[DFT-PBEsol] Zn2SiO4 [P-3m1]: static relative permittivity = 13.3; vs measured: Zn2SiO4 (willemite): static permittivity 6.6 (ceramic, millimeter-wave frequency)
[DFT-PBEsol] LaLuCu2O2Se2 [P4mm], +2% biaxial strain in the (100) plane (remark: doubtful): static relative permittivity = 24.0
[DFT-r2SCAN] LuSc₂AlO₆ [R3, rhombohedral]: static relative permittivity = 16.6
[DFT (LDA)] Cs2Sn2O3 [R-3m] (remark: doubtful): static relative permittivity = 10.2
[DFT-PBEsol] Li2SrSnTeSe3 [Cm] (remark: doubtful): static relative permittivity = 12.7
[DFT-PBEsol] CdAl2SeTe3 [P1], +3% uniaxial strain along [010], other dimensions held: static relative permittivity = 10.6
[DFT-r2SCAN] Li2SrO2 [P-3m1]: static relative permittivity = 11.5
[DFT-PBEsol] ScAlF₆ [Fm-3m, cubic]: static relative permittivity = 6.2
[DFT-r2SCAN] ScZrTaO6 [P42nm]: static relative permittivity = 35.0
[r2SCAN+D3(BJ)] NaN3 [C2/m]: static relative permittivity = 4.5; vs measured: NaN3 (R-3m): static permittivity 6.4
[DFT-PBEsol] lanthanum tungsten nitride [P2₁/m, monoclinic]: static relative permittivity = 26.4
[DFT-r2SCAN] SrLaAsS [R3m, rhombohedral], strained +5.4% in shear between [11-20] and [0001]: static relative permittivity = 20.6